First-principles data

Compound  Symmetry  Theory  Result
CH3ON5  Cc, #9  r²SCAN+rVV10  nearest neighbours (H–N) 1.02 Å; nearest neighbours (N–N) 1.28 Å; nearest neighbours (O–N) 1.31 Å; nearest neighbours (C–N) 1.32 Å
RbNiUS4  P21/m  DFT-r2SCAN  volume 23.9 Å³ per atom
W2MoSe6  P3m1, #156  DFT-r2SCAN  r2SCAN gap without the coupling 1.13 eV
Sr4FeRuO8  Cmmm, #65  DFT-HSE06  sizes of the largest moments within atomic spheres (Fe) 3.97 μB; sizes of the largest moments within atomic spheres (Ru) 1.60 μB; sizes of the largest moments within atomic spheres (O) 0.18 μB